Computed values

At the OFR2 level, MoCo₂Pt (space group #119) (remark: doubtful: it includes the strain energy of another functional's geometry) shows a formation energy from the elements of -0.1 eV atom⁻¹.